First-principles data

With DD-r²SCAN, we obtain for Cl on C's site in 4H-SiC in P63mc (in its lowest form at each charge) (remark: the spin is unsure; not checked against measurements) a relaxation volume (charge +1, Fermi level at the valence band top) of 11.8 Å³, a relaxation volume (charge +1, Fermi level at the conduction band bottom) of 12.2 Å³, a slope of the formation energy with tensile biaxial strain in the (001) plane (charge +1, Fermi level at the valence band top) of -375 meV/%, a slope of the formation energy with tensile strain under uniaxial stress along [100] (charge +1, Fermi level at the valence band top, minimum over orientations) of -163 meV/% and a slope of the formation energy with tensile strain under uniaxial stress along [100] (charge +1, Fermi level at the valence band top, maximum over orientations) of -122 meV/%.